Calculated properties

| Crystal | Case | Theory | Remark | ⁴⁷Ti Fermi contact term a_iso [MHz] | A_dip(⁴⁷Ti) (A∥ = A_iso + 2A_dip) [MHz] |
|---|---|---|---|---|---|
| anatase titanium dioxide | Ni_Ti, charge -2, spin 1, about D2d symmetry, nucleus: Ti with 6 O at 1.83 to 2.00 Å, 3.74 Å from the atom with the most spin, mean of 4 alike | r2SCAN on HSE06 geometries | hardly checked against measurements for such a metal; in a test radical the isotropic part was over 25% off the all-electron value | -0.58 | -0.22 |